Simulation summary

* NaZnBN2 (I-4m2, No. 119): DFT-PBEsol cell volume per atom 14.1 Å³ per atom